Computed values

formula; symmetry; system; method; calculated energy band gap [eV]
CsRbMg2As2; #99; same cell size and shape as CsRbMg2P2; DD-RSH-CAM; 2.21